crystal & space group & system & method & remark & result \\
\hline
ordered CaCuAs$_{0.5}$Sb$_{0.5}$ & P$\bar{6}$m2 & +2.4% biaxial (10$\bar{1}$0) strain at constant perpendicular cell length & GGA-PBEsol & - & lowest optical phonon frequency at Γ (imaginary shown as negative) 59.54 cm-1 \\
ScBr$_3$ & Pm$\bar{3}$m & - & r²SCAN+D3(BJ) & - & lowest optical phonon frequency at Γ (imaginary shown as negative) 47.48 cm-1; average high-frequency dielectric constant 3.957; directionally averaged long-wavelength refractive index 1.989; linear birefringence (e-ray index minus o-ray index) 0.000 \\
NaLi$_2$BiI$_6$ & R3 & +3% biaxial (0001) strain at constant perpendicular cell length & GGA-PBEsol & - & lowest optical phonon frequency at Γ (imaginary shown as negative) 35.03 cm-1; average high-frequency dielectric constant 4.946; directionally averaged long-wavelength refractive index 2.224; linear birefringence (e-ray index minus o-ray index) -0.021 \\
PdPtH$_6$ & R$\bar{3}$ & - & GGA-PBEsol & - & lowest optical phonon frequency at Γ (imaginary shown as negative) 103.4 cm-1 \\
NiAgCu$_3$ & Imm2 & biaxially strained by -1.5% in the (001) plane & GGA-PBEsol & - & lowest optical phonon frequency at Γ (imaginary shown as negative) 103.9 cm-1 \\
Ba$_2$PtAu & Amm2 & cell parameters taken from Ca$_2$PtAu & PET-OMat-S (machine-learned potential) & - & lowest optical phonon frequency at Γ (imaginary shown as negative) 64.46 cm-1 \\
ordered Cd$_{0.5}$Zn$_{0.5}$Se$_{0.5}$Te$_{0.5}$ & P3m1 & - & PET-MAD-S 1.6 (machine-learned potential) & - & lowest optical phonon frequency at Γ (imaginary shown as negative) 28.55 cm-1 \\
CoCuAl & I4mm & uniaxial strain ε = -1.2% along [110] & GGA-PBEsol & - & lowest optical phonon frequency at Γ (imaginary shown as negative) 207.1 cm-1 \\
Sn$_2$PbSi & P$\bar{6}$m2 & uniaxial strain ε = -1% along [0001] & HSE & - & lowest optical phonon frequency at Γ (imaginary shown as negative) 21.69 cm-1 \\
LiSrRhF$_6$ & P312 & - & PET-MAD-S 1.6 (machine-learned potential) & - & lowest optical phonon frequency at Γ (imaginary shown as negative) 106.9 cm-1 \\
Hf$_2$SiO & P6$_3$/mmc & - & HSE & - & lowest optical phonon frequency at Γ (imaginary shown as negative) 59.73 cm-1 \\
AuSb & Cmcm & - & vdW-DF & doubtful: it relaxed to a cell whose proportions differ from the given one's by over 8% & lowest optical phonon frequency at Γ (imaginary shown as negative) 51.68 cm-1 \\